Simulation summary

With RPBE//rev-vdW-DF2, we obtain for the reaction cyclo[C(CH)CCCHCH]* → cyclo[CCCCHCH]* + CH* on Al-terminated D023-ZrAl3(110) an activation barrier relative to the adsorbed reactant of 1.83 eV.
Calculations on a bilayer of H-MoSTe (S-Mo-Te from the bottom) on H-MoSTe (Te-Mo-S from the bottom) sliding from AbA BcB to AbA CaC stacking (bottom-up stacking notation, uppercase anions) with r2SCAN+rVV10 (remark: not checked against measurements) yield a lattice constant a (taken from the isolated layer and kept fixed) of 3.350 Å, a magnitude of the electrostatic potential step across a lone H-MoSTe layer on this lattice of 1.521 V, a change in the electrostatic potential step (top vacuum minus bottom vacuum) of 160.7 mV, a switchable out-of-plane polarization P_2D (half the absolute change in dipole per area) of 0.712 pC/m, an interlayer binding energy of 22.26 meV Å⁻² and an energy barrier to lateral sliding of the layers of 17.85 meV per unit cell.
With RPBE//r2SCAN+rVV10, we obtain for AlN(0001), with OH on three in four of the top Al atoms and H2O on the rest, after adsorbing 4.0 HF per nm² (1.00 nm² cell) (remark: a rebuilt layer, which a real surface needn't reach; the polar slab has an unscreened field; the starting surface has a lower form) a change in vacuum level on surface modification, aligned to the potential in the slab interior of 0.75 eV.
Calculations on interstitial H near the interface of SiO2 on Si0.75Ge0.25(110) strained to Si (0.3-Å depth in Si0.75Ge0.25 relative to interface 1, 2 Si first neighbours at q = +1 versus 1 at q = -1) with HSE06 hybrid DFT (remark: one site in one model; a metastable level; its rebonding leaves an atom further out short of a bond; this method missed its lab check; includes rebonding) yield a trap energy ET − Ev in Si0.75Ge0.25 band-edge reference, vertical transition 0 → -1 of 0.72 eV, a lattice relaxation energy following the vertical 0 → -1 transition of 0.49 eV, a trap energy ET − Ev in Si0.75Ge0.25 band-edge reference, vertical transition -1 → 0 of -0.06 eV, a lattice relaxation energy following the vertical -1 → 0 transition of 0.29 eV and a ΔQ (0/-1) of 2.7 amu^½ Å.
Calculations on the decomposition of SiH3Cl* to SiH2Cl* + H* over silicon-terminated TaSi2(10-12) with preadsorbed fluorine (15.7 atoms/nm²) (supercell area of 1.53 nm²) with r2SCAN+rVV10//rev-vdW-DF2 (remark: the same calculation in rev-vdW-DF2 missed its lab check on clean surfaces' barriers; the surface itself rearranges; the layer rearranges into a lower form than its reference; an adsorbed state may be short-lived; it may split as it lands; the layer has a lower arrangement that the search missed; counts from the reactant's rearranged layer; the top may be too high, as its layer is in a higher form than the reactant's; the search may have missed a lower arrangement of the layer; may include a further rebuilding of the surface; the saddle is mainly another motion than the bond's breaking) yield an activation barrier relative to the adsorbed reactant of 0.99 eV.
With r2SCAN+rVV10, we obtain for the etch step (*Si)3SiCl + HF(g) → (*Si)2SiClF + *SiH (HF breaking the Si-Si back bond) on H-terminated Si(111) (one H per surface Si atom) (cell area 1.15 nm²) (remark: other bonds change too) an interatomic distance between the newly bonded Si and F atoms in the product of 1.62 Å and an interatomic distance between the newly bonded Si and H atoms in the product of 1.50 Å.
Calculations on zinc blende AlN with Hf on 2.08% of the cation sites and C on 2.08% of the anion sites (stress-free, one quasi-random Al47HfCN47 cell) with DFT-LDA (remark: not checked against measurements) yield a cell parameter a of 4.358 Å.
With ωB97M-V/SMD//B3LYP-D4, we obtain for the first intermediate of Sc–N bond scission in ScCl2(H2O)-NHSc(OH)2(H2O) (ScN cluster model) by aqueous HF2⁻ (3 further explicit waters, etchant at 1 mol/L, a path on which the metal first binds the new group; at this point: with the bond whole and a new group other than water on the metal) a Wiberg index of the scissile Sc–N bond to the leaving group of 0.43, a net atomic charge of the scandium centre from intrinsic atomic orbitals of 1.18 e, an IAO partial charge of the leaving nitrogen atom of -1.00 e and a Wiberg bond order (WBO) of the new scandium–fluorine bond of 0.64.
With HSE06 hybrid DFT, we obtain for Hf on Y's site next to Hf on Y's site in cubic Y2O3 (Ia-3) (charge -1, spin 1/2, on the Y site with 6 O at a mean 2.28 Å and the Y site with 6 O at a mean 2.28 Å, about C1 symmetry, nucleus: Hf with 5 O at 2.07 to 2.26 Å, part of the defect, 3.88 Å from the atom with the most spin) a net unpaired spin inside the atomic Voronoi polyhedron of 0.003 electrons and a d-projected spin magnetization within the atom's PAW sphere of 0.002 electrons.
Calculations on the gas-phase ligand exchange Cu(dmap)2 + AlCl3 → Cu(dmap)Cl + Al(dmap)Cl2 (dmap: 1-dimethylamino-2-propoxide) with ωB97X-D3(BJ) yield a length of the new copper–chlorine bond in the first reaction product of 2.14 Å, a Cu–Cl Mayer bond order in the first product (new bond) of 0.95, a Hirshfeld atomic charge of copper in product 1 of 0.57 e, an Al-O bond length in the second product (bond formed by the reaction) of 1.73 Å, a BO_Mayer(Al–O) of the new bond in product 2 of 1.65 and a q_Hirshfeld(Al) in product 2 of 0.44 e.
Calculations on acetylacetonate release SiCl3OC(CH3)(CHC(CH3)(O))* → acac* + SiCl3* on mixed Co/Si-terminated CoSi2(110) (acac: acetylacetonate) with rev-vdW-DF2 (remark: this method missed its lab check; only an estimate, as no saddle converged) yield a transition-state energy referenced to the vapor-phase reactant of -1.32 eV.
With DFT (PBEsol), we obtain for Bi_2 on hydroxylated monoclinic HfO2(-111), terminal OH density 2.3 nm⁻², bridging OH density 2.3 nm⁻² (minimum-energy configuration found, non-reacted with the surface) (remark: the same calculation in r2SCAN+rVV10 missed its lab check) a per-atom dissociation energy of the supported cluster into isolated adatoms of 1.19 eV, a dissociation energy for loss of one atom as an isolated adatom of 2.39 eV and a cluster binding energy per atom with respect to atoms in vacuum (> 0 if bound) of 1.92 eV.
With RPBE//rev-vdW-DF2, we obtain for the reaction ScCp2Cl* → ScCpCl* + (Cp)* on Al/Sc-terminated Al3Sc(111) precovered with 6.9 CH3 per nm² (supercell area of 2.03 nm²) (remark: the barrier may be far too high, as the path may not begin at the reactant's lowest pose; DFT didn't follow the whole path; it binds differently on the clean surface; the clean surface's value is doubtful) a ΔΔE_TS (covered − clean, each vs. gas phase) of 2.82 eV.
With PBEsol on r2SCAN geometries, we obtain for vacancy-mediated migration of Ag in Ru1 Ti1 (No. 221) (substitutional on the Ru site, paired with V_Ru) (remark: not checked against measurements) a solute–vacancy binding enthalpy at 0 K (positive when the pair is bound) of 0.07 eV.
Calculations on PtCl2(CO)2/PtSi(011) (b < a < c setting, Si-terminated) with 2.5 H/nm² preadsorbed (supercell area of 1.58 nm²) with rev-vdW-DF2 (remark: this method missed its lab check on clean surfaces; a pose with a barely broken bond is lower; an adsorbed state may be short-lived; it may split as it lands) yield an Ead (negative = bound) of -1.91 eV.
Calculations on the ligand transfer F* + SnCl4 → Cl* + SnFCl3, which hands Cl to a top Zn atom (originally bonded to 5 F) on ZnF2(110) (1.65 nm² cell) with HSE06-D3(BJ)//r2SCAN+rVV10 (remark: r2SCAN+rVV10 missed its lab check on barriers; a higher saddle may lie on the way) yield an Ea from the adsorbed state of 0.17 eV, an energy of the TS referenced to the separated reactants of -1.03 eV and a barrier for the reverse step, starting from the adsorbed products of 0.48 eV.
With PBEsol with a finer k-mesh on r2SCAN+rVV10 geometries, we obtain for a shorted capacitor of wurtzite AlN (0001) between RhAl(110) electrodes (8 cation planes thick, CsCl-type RhAl strained to fit the film, abrupt single-domain model, polarized from bottom to top, with one N moved from the film's outermost layer into the electrode at the bottom interface, one per 83 Å², neutral cell) (remark: not checked against measurements; the electrode is strained by up to 6.4%; an electrode reconstructed) an E(N moved into electrode) − E(N on its original site) of 2.38 eV.
Calculations on a Pt dopant on a Si site (Pt_{Si}) in 4H-SiC (No. 186) (4H polytype, charge -1, spin 3/2, on the hexagonal site of Si, about C3v symmetry, nucleus: Pt with 4 C at 2.07 to 2.09 Å, part of the defect and with the most spin) with PBEsol on HSE06 geometries yield a net unpaired spin inside the atomic Voronoi polyhedron of 0.911 electrons.
With r2SCAN+rVV10 with HSE06 band edges, we obtain for Pd in an interstitial position (Pd_{i}) in alpha-As2Te3 (No. 12) (remark: a lower state may be missing; spin-orbit coupling matters here, and is left out; less sure for a partly filled d or f shell; a charge may not be stable; this method missed its lab check) a (0/+2) charge transition level above the VBM of 0.04 eV and a (0/+2) charge transition level below the CBM of 0.72 eV.
With r2SCAN+rVV10//rev-vdW-DF2, we obtain for NiCp(NO) adsorbed on Ni/Si-terminated NiSi(111) precovered with 7.8 Ni per nm² (supercell area of 1.16 nm²) (remark: the same calculation in rev-vdW-DF2 missed its lab check on clean surfaces) an Ead (negative = bound) of -3.82 eV.
Calculations on the third transition state in the aqueous cleavage of the Si-O bond of Si(CH2OH)(OH)2-OSiH3 (a cluster model of a low-k film or a silane's monolayer) by HF (3 further explicit waters, etchant at 1 mol/L, associative path; at this point: Si-O breaks) with B3LYP-D4/C-PCM yield a r(Si–O_leaving) of 2.154 Å and an imaginary frequency magnitude of 70 cm⁻¹.
Calculations on an O atom (bonded to 3 In and 1 Ga; 2.78 Å from the defect) at an O vacancy (charge +2; the missing O was bonded to 2 In and 1 Ga; nearest metals Ga at 2.0 Å, In at 2.3 Å, In at 2.6 Å, Ga at 2.9 Å and Ga at 3.7 Å) in In-Ga-O in the amorphous phase (In:Ga at. ratio 2:1) with r2SCAN meta-GGA (remark: not checked against measurements; a learned potential made the glass; without the cell's charged background, about 0.2 eV higher per unit of positive charge; with the core hole its sign may differ) yield an O 1s BE shift (initial state only) vs. mean O BE of the defect-free film of 0.83 eV and an O 1s binding energy shift without final-state effects, relative to the same atom in the absence of the defect of 0.36 eV.
With DD-PBE0 on HSE06 geometries, we obtain for a Sb–In defect pair (Sb_{Sn}–In_{Sn}) in cassiterite (SnO2) (charge +1, spin 1/2, about Cs symmetry, nucleus: Sb with 6 O at 1.96 to 2.01 Å, part of the defect, 5.08 Å from the atom with the most spin) (remark: the isotropic part lacks core polarization) an isotropic HFCC a_iso of antimony-121 of -0.18 MHz and an anisotropic ¹²¹Sb hyperfine constant b (A∥ = a + 2b) of 0.14 MHz.
Calculations on a Sc–B defect pair (Sc_{Mg}–B_{Mg}) in rocksalt MgO (charge 0, atom: B with 2 O at 1.47 to 1.50 Å and 2 Mg at 2.51 to 2.53 Å, part of the defect) with r2SCAN meta-GGA yield a ground-state Bader charge of B of 1.02 e.
With TASK, we obtain for As-vacancy defect near the interface between Al2O3 and In0.5Ga0.5As(110) (0.6 Å into the In0.5Ga0.5As from interface 1, the upper (110) face of In0.5Ga0.5As against Al2O3, at a site bonded to 1 Al + 2 Ga + 1 In) (remark: one site in one model; the same calculation in HSE06 missed its lab check) an effective U for charge state +2 of -0.27 eV and an effective U for charge state +1 of 1.02 eV.
With RPBE//rev-vdW-DF2, we obtain for the reaction CH3OH* → CH3O* + H* on Ir(111) precovered with 7.8 CO per nm² (1.03 nm² cell) (remark: not checked against measurements; the layer rearranges into a higher form than its reference, and a lower one may exist) a reaction energy E_rxn, non-interacting separate adsorbates of 0.33 eV.
With LAK with a full core hole on r2SCAN geometries, we obtain for an O atom (neighbours Zn at 1.98 Å (which has 4 O), In at 2.11 Å (5 O), In at 2.16 Å (5 O), In at 2.22 Å (5 O)) in In-Zn-O in the amorphous phase (In:Zn at. ratio 2:1) (melt-quench model no. 4, without defects, 1 eV smearing, energy calibration from the experimental ZnO peak position) (remark: such values missed their lab check; a learned potential made the glass) an O K-edge absorption threshold (taken at a cross-section of 0.25 Mb) of 531.95 eV, an absorption-weighted mean photon energy ⟨E⟩ at the O K edge from 528 to 548 eV of 538.20 eV, an O K-edge XAS peak position (1st of 2 peaks) of 533.4 eV and an absorption peak position E_peak at the O K edge (peak 2 of 2) of 538.4 eV.
Calculations on the reaction NiCp(NO)* → Ni(NO)* + (Cp)* on Al/Ni-terminated NiAl(110) precovered with 22.4 Ni per nm² (0.94 nm² cell) with r2SCAN+rVV10//rev-vdW-DF2 (remark: the same calculation in rev-vdW-DF2 missed its lab check on clean surfaces' barriers; the surface itself rearranges; may include the slab's own magnetism; the layer rearranges into a higher form than its reference, and a lower one may exist; only an estimate, as no saddle converged) yield a transition-state energy referenced to the vapor-phase reactant of -3.25 eV.
With PBEsol on HSE06 geometries, we obtain for a F–F defect pair (F_{i}–F_{O}) in monoclinic ZrO2 (charge +1, spin 1/2, on the O site with 3 Zr at a mean 2.09 Å, about C1 symmetry, nucleus: F with 1 O at 2.09 Å, 3 Zr at 2.18 to 2.63 Å and 1 F at 2.24 Å, part of the defect, 2.09 Å from the atom with the most spin) a net unpaired spin inside the atomic Voronoi polyhedron of 0.155 electrons.
With rev-vdW-DF2, we obtain for the reaction Pt(CH3)3Cp(g) + 71/4 O3(g) → Pt(s) + 8 CO2(g) + 21/4 H2(g) + 71/4 O2(g) + 7/4 H2O(g) (remark: this method missed its lab check, putting depositions too far uphill) a reaction energy (electronic) of -59.82 eV, a Gibbs free energy change at 200 °C for gaseous reactants and products each at 1 bar of -69.24 eV, a Gibbs free energy change at 300 °C for gaseous reactants and products each at 1 bar of -71.09 eV and a Gibbs free energy change at 400 °C for gaseous reactants and products each at 1 bar of -72.90 eV.
Calculations on a Bi adatom on bare InAs(110) with rev-vdW-DF2 (remark: the same calculation in r2SCAN+rVV10 missed its lab check on metal adatoms) yield an adsorption energy relative to the free atom (negative = bound) of -2.000 eV.
With r2SCAN+rVV10//rev-vdW-DF2, we obtain for N2O* → N2* + O* on Rh(111) with 2.5 Me-amd per nm² (1.57 nm² cell, Me-amd: N,N'-dimethylacetamidinate) (remark: the same calculation in rev-vdW-DF2 missed its lab check on clean surfaces' barriers; the slab's lower magnetic state isn't used; the clean surface's cell may differ in width) a ΔΔE_TS (covered − clean, each vs. gas phase) of -0.50 eV.